SCAN run on VMoSSeTe2 (P3m1, no. 156), under 1 GPa pressure finished: net magnetization = 0.15 μB/atom
DFT-PBEsol run on MoFeB (Fmmm, no. 69) finished: net magnetization = 0.00 μB/atom
TPSS run on PbNi2O3 (Cmmm, no. 65) finished: net magnetization = 0.20 μB/atom
DFT-PBE run on YFe3GaBi (P-6m2, no. 187), same cell size and shape as YRu3GaBi (remark: doubtful) finished: net magnetization = 1.12 μB/atom
DFT (r2SCAN) run on MnNiTe2 (P-3m1, no. 164) (remark: doubtful) finished: net magnetization = 0.79 μB/atom
TPSS run on Ba2CaOsO6 (Fm-3m), at 12 GPa finished: net magnetization = 0.19 μB/atom
DFT-PBEsol run on HfCrSb2 (P-3m1), -1% biaxial strain in the (0001) plane finished: net magnetization = 0.00 μB/atom
DFT-PBEsol run on TiNbO4 (P-4m2, no. 115), same cell size and shape as ScNbO4 finished: net magnetization = 0.15 μB/atom
DFT (r2SCAN) run on Sr2ZrRuO6 (P4/mmm, no. 123) (remark: not the ground state) finished: net magnetization = 0.21 μB/atom
DFT (r2SCAN) run on Cd4Mn2S3Se3 (P3m1, no. 156) finished: net magnetization = 0.83 μB/atom
DFT-PBE run on Cu2NiTi3S8 (R-3m), +0.8% biaxial strain in the (0001) plane finished: net magnetization = 0.11 μB/atom
DFT (LDA) run on IrCo5 (Amm2, no. 38) finished: net magnetization = 1.38 μB/atom
DFT-PBEsol run on CoAgAl (P3m1, no. 156) finished: net magnetization = 0.33 μB/atom
DFT-PBEsol run on Li3FeN2 (Ibam), -0.5% uniaxial strain along [010] finished: net magnetization = 0.12 μB/atom
DFT-PBEsol run on Li3Al2NiO6 (C2/m, no. 12) finished: net magnetization = 0.08 μB/atom
DFT-PBEsol run on MnFeCo2Ni4 (Pmm2), +3.6% uniaxial strain along [001] finished: net magnetization = 1.39 μB/atom
DFT (r2SCAN) run on ZrVN2 (P4/mmm) finished: net magnetization = 0.54 μB/atom
DFT-PBEsol run on MgCo3Ni3Sn6 (Cmm2, no. 35), +1.6% (001) biaxial strain finished: net magnetization = 0.08 μB/atom
DFT (LDA) run on Sm2S3 (Pnma) finished: net magnetization = 2.00 μB/atom
PBE+D3(BJ) run on V3WS8 (Imm2, no. 44), same cell size and shape as Mo3WS8 finished: net magnetization = 0.15 μB/atom
rSCAN run on CaMnN2 (P63/mmc, no. 194), AFM, alternating (0001) planes finished: net magnetization = 0.00 μB/atom
PBE+U run on CsKCoF5 (Cmcm, no. 63) finished: net magnetization = 0.00 μB/atom
TPSS run on VW2MoS8 (P3m1), on the lattice of TaW2MoS8 finished: net magnetization = 0.07 μB/atom
DFT (LDA) run on LiSr2CoN2 (P42/mnm, no. 136), AFM, alternating (001) planes finished: net magnetization = 0.00 μB/atom